Computed values

Q: What does r2SCAN meta-GGA give for Ca2H6Ru [Fm-3m]?
A: The formation energy is -0.71 eV/atom.

Q: What does HSE (33% exact exchange) defect energies in mass action give for Na-doped SnS (10^19.55 cm⁻³) grown at 500 °C with an anion share of 1?
A: The log10 of the holes per cm³ is 19.57, the log10 of the compensating charge per cm³ is 15.16 and the supersaturation is -0.0736 eV.

Q: What does r2SCAN meta-GGA give for TlMgF3 [Pm-3m]?
A: The shear modulus is 42 GPa and the Young's modulus is 108 GPa.

Q: What does r2SCAN meta-GGA give for ilmenite-type magnesium metagermanate [R-3]?
A: The binding energy of a hydrogen-like donor is 61.01 meV, the orbital radius of a hydrogen-like donor is 11.5 Å and the static permittivity that screens a point charge is 10.2.

Task: estimate the VASP (PBEsol) result for the Σ7(21-30) GB in Ti with co-segregated Cu and Y.
Answer: boundary energy -0.156 J/m², segregation energy -0.773 eV per solute and boundary expansion 1.12 Å

Task: estimate the r2SCAN+rVV10 result for CsNi2P2 [I4/mmm].
Answer: calculated band gap 0.00 eV

Q: What does r2SCAN meta-GGA give for SrRhGa [P4/nmm]?
A: The formation energy is -0.70 eV/atom.

Task: estimate the RPBE result for the (0001) surface of ScIr4In4 [R-3m] (remark: on the second side of (0001), nearest to Ir).
Answer: barrier to splitting gaseous H2 in RPBE 0.45 eV, transition-state energy for splitting H2 in RPBE 0.45 eV and energy of H2's fragments side by side in RPBE -0.81 eV